α-quartz silica, iron at an interstitial site, charge +1, spin 3/2, about C2 symmetry, nucleus: Si with 4 O at 1.59 to 1.65 Å, 2.73 Å from the atom with the most spin
functional: DD-PBE0 on HSE06 geometries
remark: the isotropic part lacks core polarization
isotropic part of the ²⁹Si hyperfine tensor: 1.42 MHz
axial component b of the ²⁹Si hyperfine tensor (A∥ = a + 2b): -0.74 MHz